Crystal, Symmetry, Theory, Result
K2NpBr2Cl4, C2/m, r2SCAN+rVV10, NN Np–Cl separation 2.60 angstrom; NN Np–Br separation 2.76 angstrom; NN K–Cl separation 3.22 angstrom
Ta2VTe2Se4, P3m1, r2SCAN+rVV10, Drude plasma energy ħΩ_p 1.51 eV; square root of the mean-square Fermi velocity 2.53 ×10⁵ m/s; figure of merit ρ0λ 60.2 ×10⁻¹⁶ Ω m²; smallest principal plasma frequency 0.25 eV; largest principal plasma frequency 1.84 eV; product of bulk resistivity and mean free path (ρ0λ) along the optimal axis 40.7 ×10⁻¹⁶ Ω m²
Pu2Te6Tl3Y, C2/m, r2SCAN+rVV10, electron band mass 12.00 m₀
Al4Au2Sr3, C2/m, DFT (r2SCAN), ε2 at 3 eV excluding the intraband (Drude) term 5.6; ε2 at 5 eV excluding the intraband (Drude) term 4.6
Hf3In2Zn, P4/mmm, DFT (r2SCAN), ⟨q_Bader⟩(Hf) 0.86 e; ⟨q_Bader⟩(Zn) -1.01 e; ⟨q_Bader⟩(In) -0.79 e
AuBiSe2Y4, P2/m, r2SCAN+rVV10, real part of the dielectric constant at a wavelength of 633 nm 2.9; Im(ε) at 633 nm 7.1
Cl4I2O6Pb3, C2/c, DFT (r2SCAN), principal EFG component Vzz at the I site -52.5 ×10²¹ V/m²; asymmetry parameter of the electric field gradient at I 0.02; I quadrupolar coupling magnitude 874 MHz; max. NQR freq. (I) 262 MHz
Ba2K4P4Sn, Cc, r2SCAN+rVV10, enthalpy of formation -0.79 eV atom⁻¹